Calculations on an ordered monolayer of the thiol C12H26S (R-SH → RS* + ½ H2, R = dodecyl) on clean β-Mo2N (001) surface with optB88-vdW on rev-vdW-DF2 geometries (remark: not checked against measurements; r2SCAN+rVV10's magnetism here may be an artefact; the uncoated surface has a lower, rebuilt form; a small difference, which magnifies errors) yield a reaction energy per added molecule (on going from 3.69 to 5.54 per nm², negative if favourable) of -3.3 eV.
With rev-vdW-DF2, we obtain for an ordered monolayer of the alkyne C14H26 (R-C≡CH → RCC* + ½ H2, R = dodecyl) on bare RuAl(110) (remark: not checked against measurements; r2SCAN+rVV10's magnetism here may be an artefact; a small difference, which magnifies errors) a reaction energy per added molecule (on going from 3.19 to 3.99 per nm², negative if favourable) of -3.7 eV and a reaction energy per added molecule (on going from 3.99 to 5.32 per nm², negative if favourable) of -2.1 eV.
Calculations on an ordered monolayer of the thiol C10H5F17S (R-SH → RS* + ½ H2, R = 1H,1H,2H,2H-perfluorodecyl) on bare Pt(111) with rev-vdW-DF2 (remark: not checked against measurements; a small difference, which magnifies errors) yield a reaction energy per added molecule (on going from 2.50 to 3.00 per nm², negative if favourable) of -1.3 eV and a reaction energy per added molecule (on going from 3.00 to 3.75 per nm², negative if favourable) of -2.0 eV.
With optB88-vdW on rev-vdW-DF2 geometries, we obtain for an ordered monolayer of the thiol C6HF5S (R-SH → RS* + ½ H2, R = pentafluorophenyl) on bare (0001)-oriented ruthenium surface (remark: not checked against measurements; a small difference, which magnifies errors; at one density or more, a ring has leant over, and binds through its carbons) a reaction energy per added molecule (on going from 2.65 to 3.17 per nm², negative if favourable) of -2.1 eV and a reaction energy per added molecule (on going from 3.17 to 3.97 per nm², negative if favourable) of -1.8 eV.
With BEEF-vdW on rev-vdW-DF2 geometries, we obtain for an ordered monolayer of the thiol C6HF5S (R-SH → RS* + ½ H2, R = pentafluorophenyl) on bare (110)-oriented tantalum surface (remark: not checked against measurements; a small difference, which magnifies errors; at one density or more, a packing with broken molecules is lower, so the layer may not last; at one density or more, a ring has leant over, and binds through its carbons) a reaction energy per added molecule (on going from 3.26 to 3.72 per nm², negative if favourable) of -3.3 eV.
With BEEF-vdW on rev-vdW-DF2 geometries, we obtain for an ordered monolayer of the amine C10H6F17N (R-NH2 → RNH2*, R = 1H,1H,2H,2H-perfluorodecyl) on clean rutile TiO2 (110) surface (remark: not checked against measurements; sensitive to the slab's thickness; a small difference, which magnifies errors) a reaction energy per added molecule (on going from 2.09 to 2.61 per nm², negative if favourable) of -2.1 eV and a reaction energy per added molecule (on going from 2.61 to 3.49 per nm², negative if favourable) of -1.0 eV.
Calculations on an ordered monolayer of the carboxylic acid C13H26O2 (R-COOH → RCOO* + H*, R = dodecyl, H* on a surface anion) on clean RuO2(110) surface with r²SCAN+rVV10 on rev-vdW-DF2 geometries (remark: not checked against measurements; r2SCAN+rVV10's magnetism here may be an artefact; a small difference, which magnifies errors; at one density or more, without spin, though the layer may be magnetic) yield a reaction energy per added molecule (on going from 2.55 to 3.40 per nm², negative if favourable) of -2.4 eV.
Calculations on an ordered monolayer of the carboxylic acid C7H6O2 (R-COOH → RCOO* + ½ H2, R = phenyl) on bare (111)-oriented iridium surface with r²SCAN+rVV10 on rev-vdW-DF2 geometries (remark: not checked against measurements; a thicker slab probably binds a little more strongly; a small difference, which magnifies errors) yield a reaction energy per added molecule (on going from 3.93 to 4.49 per nm², negative if favourable) of -0.9 eV and a reaction energy per added molecule (on going from 4.49 to 5.24 per nm², negative if favourable) of -1.3 eV.